Calculated properties

Crystal, Space group, Case, Theory, Remark, Result
monoclinic HfO2(001) film on an amorphous SiO2 substrate, -, Hf atom (bonded to 7 O at 2.06 to 2.25 Å; 2.7 Å from the defect's centre; 4.1 Å into the monoclinic HfO2 from the interface) at interstitial H (charge +1; 5.6 Å into the monoclinic HfO2 from the interface) in a stack, PBEsol ΔSCF on HSE06 geometries, atoms' shifts narrowly missed their lab check; one small model of the interface; the frozen core made Hf's shifts 21% too large in test molecules, Hf 4f binding energy shift with respect to the same atom without the defect 0.36 eV; initial-state contribution to the Hf 4f core-level shift relative to the same atom without the defect 0.37 eV; final-state contribution to the Hf 4f core-level shift relative to the same atom without the defect -0.01 eV
a-HfO2-coated a-In2O3, -, Hf atom (bonded to 6 O at 2.01 to 2.60 Å; 2.4 Å from the defect's centre; 0.6 Å into the amorphous HfO2 from the interface) at an O vacancy (charge +2; at the interface) in a stack, HSE06 ΔSCF, atoms' shifts narrowly missed their lab check; one small model of the interface; includes a wider rearrangement of the stack; the frozen core made Hf's shifts 21% too large in test molecules, Hf 4f chemical shift from the average binding energy in the bulk-like region of the amorphous HfO2 in the absence of the defect 0.41 eV
amorphous Al2O3 with an orthorhombic Hf0.5Zr0.5O2(100) overlayer, -, Hf atom (bonded to 6 O at 2.01 to 2.22 Å; 2.2 Å from the defect's centre; 1.1 Å into the orthorhombic Hf0.5Zr0.5O2 from the interface) at an O vacancy (charge +2; at the interface) in a stack, r²SCAN ΔSCF on HSE06 geometries, atoms' shifts narrowly missed their lab check; one small model of the interface; the alloy is an ordered stand-in; the frozen core made Hf's shifts 21% too large in test molecules, Hf 4f binding energy shift with respect to the same atom without the defect 0.83 eV
amorphous SiO2 with an orthorhombic Hf0.5Zr0.5O2(100) overlayer, -, Hf atom (bonded to 1 H at 1.96 Å and 6 O at 1.97 to 2.80 Å; bonded to the added H; 1.3 Å into the orthorhombic Hf0.5Zr0.5O2 from the interface) at an O vacancy with added 2 H (charge 0; 0.3 Å into the amorphous SiO2 from the interface) in a stack, HSE06 ΔSCF, atoms' shifts narrowly missed their lab check; one small model of the interface; the alloy is an ordered stand-in; atoms move off their sites; the frozen core made Hf's shifts 21% too large in test molecules, Hf 4f binding energy shift with respect to the same atom without the defect -0.19 eV
amorphous HfO2 on amorphous InGa3Zn2O8, -, Hf atom (bonded to 8 O at 1.99 to 2.40 Å; 3.2 Å from the defect's centre; 2.9 Å into the amorphous HfO2 from the interface) at an O vacancy with added N (charge +4; spin moment 1 μB; 0.3 Å into the amorphous HfO2 from the interface) in a stack, PBEsol ΔSCF on HSE06 geometries, atoms' shifts narrowly missed their lab check; one small model of the interface; the mean of any spin-split line; includes a wider rearrangement of the stack; atoms move off their sites; the frozen core made Hf's shifts 21% too large in test molecules, Hf 4f chemical shift from the average binding energy in the bulk-like region of the amorphous HfO2 in the absence of the defect 0.38 eV
amorphous HfO2 on monolayer WS2, -, Hf atom (bonded to 6 O at 2.06 to 2.36 Å; 2.1 Å from the defect's centre; 5.4 Å into the amorphous HfO2 from the interface) at an O vacancy (charge 0; 6.2 Å into the amorphous HfO2 from the interface) in a stack, PBEsol ΔSCF on HSE06+D3(BJ) geometries, atoms' shifts narrowly missed their lab check; one small model of the interface; the frozen core made Hf's shifts 21% too large in test molecules, "Hf 4f chemical shift from the average binding energy in the bulk-like region of the amorphous HfO2 in the absence of the defect -0.34 eV; Hf 4f ΔBE (initial-state part, ref. mean BE inside a-HfO2 without the defect) 0.14 eV; final-state relaxation component of the hafnium 4f photoemission shift from the average line inside the amorphous HfO2 before the defect is introduced -0.48 eV"
HfO2/SiO2/(110) Si heterostructure, -, Hf atom (bonded to 6 O at 1.97 to 2.34 Å and 1 H at 2.03 Å; bonded to the added H; 1.2 Å into the amorphous HfO2 from the SiO2/HfO2 interface nearest the channel's lower face) at interstitial H (charge -1; 0.6 Å into the amorphous SiO2 from the SiO2/HfO2 interface nearest the channel's lower face) in a stack, PBEsol ΔSCF on HSE06 geometries, "atoms' shifts narrowly missed their lab check; one small model of the interface; without the defect, a final state kept from drawing electrons into an empty level; a final state kept from drawing electrons into an empty level; the frozen core made Hf's shifts 21% too large in test molecules", Hf 4f binding energy shift with respect to the same atom without the defect -0.58 eV; initial-state contribution to the Hf 4f core-level shift relative to the same atom without the defect -0.43 eV; final-state contribution to the Hf 4f core-level shift relative to the same atom without the defect -0.15 eV
a-HfO2-coated a-In3GaZn2O8, -, Hf atom (bonded to 7 O at 2.03 to 2.22 Å; 2.1 Å from the defect's centre; 6.1 Å into the amorphous HfO2 from the other interface) at an O vacancy (charge +2; 4.4 Å into the amorphous HfO2 from the interface) in a stack, HSE06 ΔSCF, atoms' shifts narrowly missed their lab check; one small model of the interface; includes a wider rearrangement of the stack; atoms move off their sites; the defect has rebonded away from its first site; the frozen core made Hf's shifts 21% too large in test molecules, Hf 4f binding energy shift with respect to the same atom without the defect 0.40 eV
α-quartz O2Si, "P3221, trigonal", "Hf–K defect pair (Hf_{Si}–K_{i}), charge +1, atom: Hf with 4 O at 1.91 to 1.97 Å, part of the defect", HSE06 ΔSCF on r²SCAN geometries, "such values missed their lab check, which had only other elements; the frozen core may make Hf's shifts 10 to 20% too large", Hf 4f binding energy minus that of hafnium substituting for silicon in charge state 0 0.86 eV
HfZrO4, Pc, "F on O's site next to Ta on Hf's site, polar orthorhombic phase, Hf and Zr in alternate (001) planes, charge -2, on the O site with 2 Hf at 2.13 to 2.25 Å and 2 Zr at 2.13 to 2.26 Å, atom: Hf with 6 O at 2.05 to 2.21 Å and 1 F at 2.18 Å, 2.2 Å from the defect", PBEsol ΔSCF on r²SCAN geometries, "such values missed their lab check, which had only other elements; the frozen core may make Hf's shifts 10 to 20% too large; less sure, as charge may have moved towards the hole", Hf 4f BE shift vs. pristine crystal -0.29 eV